{"formula": "In4N2PAs", "sg": "P3m1", "xc": "DFT-PBEsol", "volume [Å³ per atom]": 20.7}
{"formula": "MoRu4Co3", "sg": "Cmm2", "case": "at a pressure of 4.5 GPa", "xc": "DFT-PBEsol", "volume [Å³ per atom]": 12.2}